First-principles data

Q: What does r2SCAN give for VP4 (vanadium tetraphosphide) [C2/c, monoclinic]?
A: The incompressibility is 83 GPa.